Calculated properties

## MoAgNi2 in I4/mmm
r²SCAN results
(ρλ)_c: 11.39 10⁻¹⁶ Ω m²

## RbNaLiP in R3m
r²SCAN results
formation energy from the elements: -0.49 eV per atom

## ScTaO2 in R3m, on the lattice of ScTaN2
PBEsol results
mean nearest-neighbor separation: 2.181 Å
average O-site bond length (6 nearest neighbors): 2.209 Å

## BeAg2SnTe4 in I-42m, +2.25% shear strain between [100] and [001]
r2SCAN+D3(BJ)-ATM results
mean density of states in a window of roughly ±0.2 eV centred on E_F: 0.088 states/eV per atom
strain energy per atom: 1.027 meV atom⁻¹
shear stress: 0.495 GPa

## SrZn2Al2 in P4/mmm
HSE06 results
compression modulus: 57 GPa

## InSn in Pm-3m
HSE06 results
mean density of states in a window of roughly ±0.2 eV centred on E_F: 0.412 states/eV per atom
mean carrier speed at the Fermi energy: 16.14 10⁵ m/s

## KNaTeBr6 in P312, -0.5% uniaxial strain along [11-20]
HSE06 results
theoretical minimum direct energy gap: 3.312 eV

## Ru2Cu3 in I4/mmm
PBEsol results
mean density of states in a window of roughly ±0.2 eV centred on E_F: 1.014 states/eV per atom
isotropic shear modulus μ (Hill approximation): 62.14 GPa
Young's modulus (Voigt–Reuss–Hill average): 170.8 GPa
C11: 283.4 GPa
C12: 235.7 GPa
C13: 190.1 GPa

## Mg3CdSe4 in Cmmm, on the lattice of Mg3ZnSe4
vdW-DF3-opt2 results
theoretical VBM–CBM gap: 0.69 eV

## MgTlO6I in P312
r²SCAN results
lowest optical phonon frequency at Γ (imaginary shown as negative): 99.18 1/cm

## SnSi3 in Cm
LDA results
cell volume per atom: 22.9 Å^3/atom

## YSc2In3N6 in P-3m1
r2SCAN+rVV10 results
cell volume per atom: 12.4 Å^3/atom

## Cs2NaAsBr2Cl4 in I4/mmm
PBEsol results
remark: doubtful
harmonic mean of the directional hole effective masses: 2.477 m_e

## CuAgGa2Se2Te2 in P1, on the lattice of CuAgAl2Se2Te2
HISS results
theoretical VBM–CBM gap: 1.75 eV

## ZrWCoSi2 in I-4m2
PBEsol results
speed of sound (shear waves, polycrystal): 2.471 km/s
Debye temperature Θ_D from the average sound velocity: 337.1 K

## Mg4Se3Te in Cm
r²SCAN results
a: 15.80 Å
cell parameter along the b axis: 4.314 Å
unit-cell parameter c: 7.456 Å
crystallographic density D_x: 3.417 g cm⁻³
mean nearest-neighbor separation: 2.603 Å
β angle of the conventional unit cell: 118.0 degrees